DFT results

GaN, layered hexagonal structure, planar layers (constrained), in-plane cell vectors of the wurtzite phase's (0001) plane scaled by +2% biaxial strain | DFT (r2SCAN) (remark: not checked against measurements) | total energy relative to the wurtzite-structure film 486.4 meV per formula unit
antipolar Pbca phase of HfO₂, polar-phase (011) in-plane lattice, ε_∥ = +2%, this phase in its lowest-energy epitaxial orientation | r2SCAN+rVV10 (remark: not checked against measurements) | shortest edge length of the pseudo-cubic unit cell 4.996 Å | median of the three pseudocubic lattice parameters 5.067 Å | pseudocubic long-axis length 5.336 Å
reaction W(OH)Cl₄* + H* → WCl₄* + H₂O* on the W(110) surface | optB88-vdW//rev-vdW-DF2 (remark: the same calculation in rev-vdW-DF2 missed its lab check; only an estimate, as no saddle converged) | E_a relative to separately adsorbed reactants 1.49 eV
O vacancy capturing one H in amorphous Ga-Zn-O (Ga:Zn = 5:1), q = 0, H–Ga = 1.71 and 1.78 Å, nearest O at 2.44 Å from H | DFT (r2SCAN) (remark: a learned potential made the glass) | Bader net charge on hydrogen -0.39 e
intermediate in the aqueous cleavage of the Si-H bond of SiH(SiH3)2-H (a cluster model of silicon) by NH3, 3 further explicit waters, etchant at 1 mol/L, direct path with no adduct; at this point: with the bond broken and a new group on the center | ωB97M-V/SMD//B3LYP-D4 | intrinsic atomic orbital partial charge on the central silicon atom 0.53 e | IAO-derived partial atomic charge on the H being displaced -0.51 e | Wiberg index of the Si–N bond just formed 0.70
AsH₃ on Ru(0001)-(1×1)-H with H in fcc hollow sites, molecularly adsorbed at 0.99 per nm² | r2SCAN+rVV10 | slab deformation energy 0.33 eV | adsorbate preparation energy 0.11 eV | interaction energy between the deformed adsorbate and the deformed surface -0.71 eV | nonlocal dispersion contribution to the adsorption energy -0.27 eV | ΔZPE of adsorption 0.07 eV | maximum adsorbate vibrational wavenumber (harmonic approximation) 2227 cm^-1
(101) face of alpha-cristobalite SiO₂ carrying 4.9 hydroxyls per square nanometre as single silanols, N atom (in a molecule with no bond to the surface; bonded to 2 C and Si; one of 2 alike) of intact adsorbed SiH(NMe2)3, surface coverage 0.61 nm⁻² | r2SCAN ΔSCF on r2SCAN+rVV10 geometries (remark: its lab check passed, but had no case like this) | N 1s binding energy (referenced to the vacuum level of the adsorbate-free surface, calibrated to one measured line) 403.76 eV
a-In–Ga–Zn–O with cation ratio In:Ga:Zn = 3:1:2, O atom (bonded to 3 In and 1 Zn; 2.80 Å from the defect) at an O vacancy holding one H (charge +1; as H on metal; the missing O was bonded to 1 In and 3 Zn; nearest metals Zn at 2.0 Å, In at 2.1 Å, Zn at 2.4 Å, Zn at 2.5 Å and Zn at 3.4 Å) | HSE06 on r2SCAN geometries (remark: such values missed their lab check; a learned potential made the glass) | NQCC C_Q for ¹⁷O -3.11 MHz
B-Nb₂O₅ (C2/c), Gd-for-Nb substitution | DD-RSH-CAM | d_NN(Gd–O) at q = 0 2.12 Å | distance of the Gd atom from the lattice site, charge 0 0.36 Å | d_NN(Gd–O) at q = -1 2.15 Å | distance of the Gd atom from the lattice site, charge -1 0.21 Å | d_NN(Gd–O) at q = -2 2.13 Å | distance of the Gd atom from the lattice site, charge -2 0.12 Å
the reaction CH* → C* + H* on Si-terminated MnP-type RhSi(011) (axes b < a < c) | rev-vdW-DF2 (remark: not checked against measurements) | reaction energy relative to isolated adsorbed species, without coadsorbate interactions 0.65 eV
bare wurtzite ZnO(10-10), ligand transfer O* + CCl4 → O-CCl3* + Cl*, which hands Cl to a top Zn atom (originally bonded to 3 O), 1.34 nm² cell | RPBE//r2SCAN+rVV10 (remark: not checked against measurements) | activation barrier relative to the adsorbed state 0.75 eV | transition state energy with respect to the separated reactants 0.92 eV | maximum energy climb along the reaction path, from any state to a later one 0.92 eV
SiO₂ on (001) silicon, Si dangling bond (backed by three O) with added O (charge -1; 3.0 Å into the amorphous SiO2 from the interface; nearest its centre are O at 0.8 Å, Si at 0.8 Å and H at 1.6 Å) in a stack | PBEsol on HSE06 geometries (remark: atoms' shifts narrowly missed their lab check; one small model of the interface; a bond of the stack has broken) | initial-state Si 2p core-electron binding energy shift (ΔCEBE) induced by the defect on one atom lying 3.5 Å from its centre, the higher in value of 2 classes at that radius -0.47 eV | initial-state contribution to the defect-induced Si 2p binding-energy shift of an atom 3.6 Å from the defect's center -0.60 eV | initial-state contribution to the defect-induced O 1s binding-energy shift of an atom 3.7 Å from the defect's center -0.37 eV | initial-state contribution to the defect-induced O 1s binding-energy shift ΔE_B, averaged over 2 atoms 3.8 Å from the defect center (algebraically lower of 2 distinct shifts at that distance) -0.48 eV | initial-state O 1s core-electron binding energy shift (ΔCEBE) induced by the defect on one atom lying 3.8 Å from its centre, the higher in value of 2 classes at that radius -0.39 eV | initial-state contribution to the defect-induced O 1s binding-energy shift of an atom 3.9 Å from the defect's center -0.43 eV
vacuum-separated ZrO₂ (101) slab containing 8 cation planes and constructed from the non-centrosymmetric orthorhombic structure (space group Pca2_1), 1×2 slab, polar c axis, 3 added F⁻ at the positive face and as many F on O sites at the negative face per 74 Å² cell | r2SCAN+rVV10 (remark: not checked against measurements) | mean d(M–O_3c) at the P⁺ surface 2.15 Å | mean Bader charge q_B of μ_3-O at the surface on the positive side of the polarization -1.31 e
fcc Rh, Heᵢ migration, path: the lowest for long-range travel | DFT (PBEsol) | E_m 0.21 eV
gas-phase intermediate on the protolysis route from AlCl₃ + N₂H₄ to Al(NH₂NH)Cl₂ + HCl, singlet, whose only reacting bonds are the old H-N and the new Al-N, off the path | ωB97X-D3(BJ) | H–Cl distance (bond formed in the reaction) 1.94 Å | H-Cl Mayer bond order (bond formed by the reaction) 0.29
initially clean Ge(100)-p(2×2) with buckled dimers after adsorption of 4.7 Br atoms per nm², reaction HBr(g) → Br(surface) + 1/2 H2(g), simulation cell with a 1.28 nm² cross-section parallel to the surface | HSE06//r2SCAN+rVV10 (remark: r2SCAN+rVV10 missed its lab check on metals) | average reaction energy from zero to this coverage -1.20 eV
4H-SiC with SiO₂ films on its polar faces (model 3), Si atom (bonded to 3 O at 1.66 to 1.76 Å and 2 C at 2.02 to 2.12 Å; bonded to the added C; 1.2 Å into the amorphous SiO2 from the interface at the C face (000-1) of 4H-SiC) at interstitial C (charge 0; 0.4 Å into the amorphous SiO2 from the interface at the C face (000-1) of 4H-SiC) in a stack | HSE06 ΔSCF (remark: atoms' shifts narrowly missed their lab check; one small model of the interface; a lower structure may be missing; the frozen core made Si's shifts 12% too large in test molecules; includes this model's interface dipole; not converged with the cell's size) | Si 2p CLS vs. the mean BE inside defect-free 4H-SiC 1.76 eV
substitutional Mn on the Ti site at the coherent C54 TiSi₂(001)/O-terminated α-quartz SiO₂(0001) interface, 1 solute per 0.59 nm², 1:1 surface-cell coincidence, twist 0.1°, SiO₂ strain -2.9% and -3.4%, axes set so that a < b < c | RPBE (remark: the same calculation in r2SCAN missed its lab check; an idealized interface, with no sites tried inside the SiO2; the fracture surfaces are metastable; the conductor would break within itself first; the bare oxygen-rich face may have a lower form) | change in ideal work of separation per segregant atom, Rice-Wang thermodynamic model, segregant on the TiSi₂ fracture surface (negative if embrittling) -0.68 eV
gas-phase dissociative ionization e⁻ + Mo(MeCp)(CO)(NO) → Mo(CO)(NO)⁺ + MeCp + 2 e⁻ | B2GP-PLYP-D3(BJ)//ωB97X-D3(BJ) (remark: not checked against measurements; the double hybrid and the other functionals disagree) | thermochemical threshold E_th(0 K) 12.84 eV
B1-phase AlN with Er occupying 8.33% of cation sites, zero stress, one Al₄₄Er₄N₄₈ special quasirandom structure (SQS) | DFT (PBEsol) (remark: the same calculation in r2SCAN+rVV10 missed its lab check) | energy difference from the wurtzite phase, E − E_wurtzite 235.0 meV per formula unit
solid Sn(C8H14NS2)2(Me)2 (C8H14NS2 has SMILES CN(C(=S)[S-])C1CCCCC1), molecular crystal, space group Pnma, 4 formula units per primitive cell | r2SCAN-D4//rev-vdW-DF2 (remark: the same calculation in rev-vdW-DF2 missed its lab check on differences between like compounds) | E_sub (no ZPE or thermal corrections) 167.1 kJ/mol | enthalpy of sublimation at 298 K, estimated as the static sublimation energy minus 2RT 162.1 kJ/mol | D4 London dispersion contribution to the sublimation energy (no vibrations) 112.2 kJ/mol
H₂O(ads) on Mo(110) precovered with cyclopentadienyl (Cp) groups at 2.3 per nm², 1.75 nm² of surface per periodic cell | r2SCAN+rVV10//rev-vdW-DF2 (remark: the same calculation in rev-vdW-DF2 missed its lab check on clean surfaces) | E_ad (negative = bound) -0.66 eV
Ti(0001) with 0.8×10¹⁴ cm⁻² Cl adsorbed on the terrace, etch step *Ti + *Cl → TiCl(g) (the Ti is an adatom, and takes Cl from the terrace), simulation cell with a 1.19 nm² cross-section parallel to the surface | r2SCAN+rVV10 (remark: not checked against measurements; r2SCAN+rVV10's magnetism here may be an artefact; the open-shell product is less sure) | reaction energy to the separated products 4.54 eV | product desorption energy 4.50 eV
V_O near the a-HfO₂/a-Al₂O₃ interface, 0.9 Å into the amorphous HfO2 from interface 1, total charge 0, reaction: among the atoms of the O vacancy + H2, a step that breaks Hf-H, Hf-H and Al-H and forms Hf-H, Hf-H and Al-H | DFT (r2SCAN) (remark: one path at one site in one model; not checked against measurements) | reaction energy (negative = exothermic) 0.00 eV